Relaxed structures from a DFT study of the etch step HBr(g) → Br (on 1 In) + H (on 1 As) (HBr splitting its H-Br bond, starting over In and As) on bare In0.5Ga0.5As(110)

They can include metastable forms, forms that only their symmetry keeps from distorting, and reference structures, such as a clean host or a free molecule. Many lattices were held, and may come from another functional. Learned potentials proposed many of the starting structures, and made any amorphous part.

A slab (30 As, 1 Br, 15 Ga, 1 H and 15 In atoms), relaxed in r2SCAN+rVV10 with the first 24 atoms held:
62
Lattice="10.1604 0 0 -0.0606 14.3474 0 0 0 25" pbc="T T F"
As 9.29 2.441 6
As 2.495 7.223 6.001
As 5.863 12.005 6.002
As 2.868 0.101 6.187
As 6.235 4.884 6.186
As 9.6 9.665 6.185
In 0.324 0.246 6.726
In 3.692 5.027 6.726
In 7.057 9.808 6.729
Ga 7.025 2.679 6.833
Ga 0.23 7.46 6.834
Ga 3.598 12.243 6.835
As 5.894 1.146 8.337
In 0.028 3.471 8.277
As 9.26 5.927 8.338
In 3.393 8.253 8.278
As 2.467 10.711 8.339
In 6.761 13.036 8.279
Ga 3.418 1.101 8.382
Ga 6.785 5.884 8.382
Ga -0.008 10.668 8.379
As 2.648 3.445 8.492
As 6.013 8.226 8.495
As 9.381 13.01 8.493
As 5.927 4.768 10.441
As 9.298 9.554 10.441
As 2.499 14.336 10.444
In 6.845 2.308 10.486
As 9.471 2.271 10.534
Ga 3.443 4.687 10.489
In 0.053 7.094 10.487
As 2.679 7.055 10.539
Ga 6.812 9.473 10.49
As 6.043 11.836 10.537
In 3.417 11.877 10.486
Ga 0.014 14.256 10.486
As 2.532 3.519 12.482
As 5.905 8.309 12.488
As 9.279 13.092 12.473
As 6.072 1.019 12.636
Ga 0.065 3.45 12.594
As 9.435 5.794 12.625
Ga 3.438 8.237 12.6
As 2.647 10.584 12.637
Ga 6.818 13.026 12.583
In 3.443 1.064 12.707
In 6.809 5.851 12.699
In 0.019 10.635 12.702
Ga 7.138 2.607 14.134
Ga 0.33 7.374 14.129
Ga 3.695 12.177 14.142
In 3.667 5.039 14.247
In 0.256 0.22 14.313
In 7.047 9.823 14.257
As 9.478 2.609 14.785
As 2.672 7.384 14.793
As 6.044 12.17 14.777
As 6.139 4.653 14.975
As 9.517 9.425 14.979
As 2.704 14.219 14.979
Br 9.043 13.06 16.668
H 0.173 13.022 17.284

A slab (30 As, 1 Br, 15 Ga, 1 H and 15 In atoms), relaxed in r2SCAN+rVV10 with the first 24 atoms held:
62
Lattice="10.1604 0 0 -0.0606 14.3474 0 0 0 25" pbc="T T F"
As 9.29 2.441 6
As 2.495 7.223 6.001
As 5.863 12.005 6.002
As 2.868 0.101 6.187
As 6.235 4.884 6.186
As 9.6 9.665 6.185
In 0.324 0.246 6.726
In 3.692 5.027 6.726
In 7.057 9.808 6.729
Ga 7.025 2.679 6.833
Ga 0.23 7.46 6.834
Ga 3.598 12.243 6.835
As 5.894 1.146 8.337
In 0.028 3.471 8.277
As 9.26 5.927 8.338
In 3.393 8.253 8.278
As 2.467 10.711 8.339
In 6.761 13.036 8.279
Ga 3.418 1.101 8.382
Ga 6.785 5.884 8.382
Ga -0.008 10.668 8.379
As 2.648 3.445 8.492
As 6.013 8.226 8.495
As 9.381 13.01 8.493
As 5.931 4.757 10.441
As 9.304 9.557 10.446
As 2.49 14.312 10.409
In 6.85 2.292 10.503
As 9.472 2.264 10.531
Ga 3.447 4.686 10.484
As 2.679 7.042 10.525
In 0.05 7.087 10.492
Ga 6.82 9.471 10.496
As 6.051 11.838 10.542
In 3.433 11.864 10.477
Ga 0.002 14.252 10.504
As 2.519 3.536 12.482
As 5.907 8.319 12.497
As 9.293 13.12 12.513
In 3.477 1.112 12.58
Ga 0.05 3.41 12.609
As 9.438 5.77 12.621
Ga 3.439 8.209 12.585
As 2.618 10.536 12.586
Ga 6.831 13.005 12.601
As 6.093 1.016 12.676
In 6.813 5.857 12.691
In -0.017 10.641 12.728
Ga 0.316 7.366 14.123
Ga 3.809 11.967 14.101
Ga 7.131 2.638 14.186
In 3.664 5.051 14.244
In 7.065 9.806 14.293
As 2.472 13.966 14.559
In 10.014 0.113 14.67
As 9.472 2.658 14.819
As 2.661 7.386 14.783
As 6.074 12.163 14.835
As 6.128 4.688 14.981
As 9.532 9.416 15.002
H 3.288 0.239 15.714
Br 9.172 13.095 16.645

A slab (30 As, 1 Br, 15 Ga, 1 H and 15 In atoms), relaxed in r2SCAN+rVV10 with the first 24 atoms held:
62
Lattice="10.1604 0 0 -0.0606 14.3474 0 0 0 25" pbc="T T F"
As 9.29 2.441 6
As 2.495 7.223 6.001
As 5.863 12.005 6.002
As 2.868 0.101 6.187
As 6.235 4.884 6.186
As 9.6 9.665 6.185
In 0.324 0.246 6.726
In 3.692 5.027 6.726
In 7.057 9.808 6.729
Ga 7.025 2.679 6.833
Ga 0.23 7.46 6.834
Ga 3.598 12.243 6.835
As 5.894 1.146 8.337
In 0.028 3.471 8.277
As 9.26 5.927 8.338
In 3.393 8.253 8.278
As 2.467 10.711 8.339
In 6.761 13.036 8.279
Ga 3.418 1.101 8.382
Ga 6.785 5.884 8.382
Ga -0.008 10.668 8.379
As 2.648 3.445 8.492
As 6.013 8.226 8.495
As 9.381 13.01 8.493
As 5.933 4.761 10.438
As 9.299 9.546 10.432
As 2.495 14.309 10.423
As 9.471 2.246 10.507
In 6.847 2.301 10.485
Ga 3.448 4.695 10.484
In 0.057 7.089 10.49
As 2.684 7.058 10.543
Ga 6.815 9.474 10.495
As 6.057 11.841 10.546
In 3.43 11.852 10.498
Ga 0.02 14.225 10.512
Ga 0.114 3.495 12.477
As 2.563 3.5 12.479
As 5.906 8.32 12.503
As 9.306 13.117 12.524
As 6.015 0.979 12.588
As 9.435 5.798 12.644
Ga 3.436 8.258 12.605
Ga 6.844 12.999 12.623
In 3.374 1 12.7
In 6.806 5.858 12.685
In 0.004 10.636 12.69
As 2.638 10.597 12.655
Ga 6.923 2.591 14.115
Ga 0.332 7.403 14.138
In 3.649 5.055 14.245
Ga 3.737 12.163 14.17
In 7.057 9.841 14.274
As 9.339 2.273 14.412
In 0.205 14.13 14.706
As 2.671 7.391 14.799
As 6.067 12.178 14.82
As 6.124 4.671 14.987
As 9.526 9.446 14.984
As 2.788 14.222 15.008
H 9.649 3.222 15.549
Br 9.176 13.16 16.705

A slab (30 As, 1 Br, 15 Ga, 1 H and 15 In atoms), relaxed in r2SCAN+rVV10 with the first 24 atoms held:
62
Lattice="10.1604 0 0 -0.0606 14.3474 0 0 0 25" pbc="T T F"
As 9.29 2.441 6
As 2.495 7.223 6.001
As 5.863 12.005 6.002
As 2.868 0.101 6.187
As 6.235 4.884 6.186
As 9.6 9.665 6.185
In 0.324 0.246 6.726
In 3.692 5.027 6.726
In 7.057 9.808 6.729
Ga 7.025 2.679 6.833
Ga 0.23 7.46 6.834
Ga 3.598 12.243 6.835
As 5.894 1.146 8.337
In 0.028 3.471 8.277
As 9.26 5.927 8.338
In 3.393 8.253 8.278
As 2.467 10.711 8.339
In 6.761 13.036 8.279
Ga 3.418 1.101 8.382
Ga 6.785 5.884 8.382
Ga -0.008 10.668 8.379
As 2.648 3.445 8.492
As 6.013 8.226 8.495
As 9.381 13.01 8.493
As 5.929 4.745 10.429
As 9.297 9.539 10.435
As 2.5 14.339 10.441
In 6.848 2.283 10.505
As 9.471 2.266 10.529
Ga 3.443 4.671 10.5
In 0.06 7.077 10.493
As 2.691 7.051 10.543
Ga 6.824 9.474 10.483
As 6.033 11.829 10.519
In 3.404 11.884 10.486
Ga 0.017 14.256 10.495
As 2.526 3.491 12.484
As 5.909 8.285 12.469
Ga 6.903 13.094 12.461
As 9.34 13.143 12.513
Ga 0.056 3.397 12.619
As 9.446 5.766 12.622
Ga 3.435 8.225 12.62
As 2.597 10.566 12.612
In 3.41 1.025 12.731
As 6.057 1.024 12.673
In 6.816 5.812 12.683
In -0.033 10.65 12.69
Ga 0.348 7.335 14.13
Ga 7.17 2.599 14.181
In 3.677 5.004 14.238
Ga 3.431 12.209 14.165
In 7.165 9.596 14.302
As 5.87 11.898 14.407
In 0.097 0.091 14.65
As 9.497 2.61 14.809
As 2.686 7.351 14.799
As 6.145 4.654 14.973
As 9.613 9.419 15.022
As 2.668 14.269 15.035
H 6.339 12.718 15.581
Br 9.029 13.062 16.472
